Calculated properties

1. OsTcO₆ in P4/mmm, under uniaxial strain of +0.5% in the [001] direction: PBEsol lattice constant a 5.275 Å, lattice constant c 3.745 Å, density 6.121 g/cm³, mean distance to the nearest neighbour 1.866 Å, shortest distance from Tc to its first shell of neighbours 1.867 Å, longest distance from Tc to its first shell of neighbours 1.872 Å
2. CuAsTe₂ in R3̄m: PBEsol density of states within about 0.2 eV of the Fermi level 0.376 states/eV per atom